First-principles data

C30H36Br2N2O4 in P-1, at 1.5 GPa | rVV10 (remark: doubtful: the cell isn't fully relaxed; without LO-TO splitting) | highest optical phonon frequency at Γ 3139 cm⁻¹
SbCl5 in P21/c, at 3 GPa | rVV10 (remark: without LO-TO splitting) | highest optical phonon frequency at Γ 362 cm⁻¹
Cd4S3Se2Sn in R3m, no. 160 | PET-OMAD-S (machine-learned potential) (remark: without LO-TO splitting) | highest optical phonon frequency at Γ 275 cm⁻¹
MoNi2Rh in P4/mmm, no. 123 | PET-OMat-S (machine-learned potential) (remark: without LO-TO splitting) | highest optical phonon frequency at Γ 225 cm⁻¹